| crystal | symmetry | case | theory | remark | result |
|---|---|---|---|---|---|
| Mn2 O6 Pd1 | No. 162 | at 300 kelvin | r2SCAN+U+rVV10 | - | κ_lat (a axis) 150 W/(m·K); κph ∥ b 150 W/(m·K); κph ∥ c 5.0 W/(m·K) |
| BaIn2Se2S2 | Cccm | holes | r2SCAN+SOC | - | thermoelectric power at 600 K and a carrier density of 1e+18 cm⁻³ 631 μV/K; thermoelectric power at 600 K and a carrier density of 1e+19 cm⁻³ 434 μV/K; thermoelectric power at 600 K and a carrier density of 1e+20 cm⁻³ 247 μV/K; thermoelectric power at 600 K and a carrier density of 1e+21 cm⁻³ 102 μV/K |
| Ra3TiS5 | I4/mcm | at 300 K | r2SCAN+rVV10 | - | intragrain lattice thermal conductivity along a for a grain size of 100 nm 0.75 W/(m·K); lattice contribution to the thermal conductivity along b within one grain of size 100 nm 0.75 W/(m·K); phonon thermal conductivity in the c direction inside one 100 nm grain 0.73 W/(m·K) |
| Al3 In1 Sb4 | No. 215 | hole transport | r2SCAN+SOC | The undoped crystal's own electrons and holes change the coefficient by 10 μV/K or more up to 10¹⁸ per cm³ at 900 K, and the second set's often at heavier doping and lower temperature too. Those values hang on the gap, and on giving electrons and holes the same relaxation time. r2SCAN usually makes a gap too narrow. HSE06 gives these bands a gap of 1.27 eV | thermoelectric power at 900 K and a carrier density of 1e+18 cm⁻³ 584 μV/K; thermoelectric power at 900 K and a carrier density of 1e+19 cm⁻³ 403 μV/K; thermoelectric power at 900 K and a carrier density of 1e+20 cm⁻³ 217 μV/K; thermoelectric power at 900 K and a carrier density of 1e+21 cm⁻³ 88 μV/K |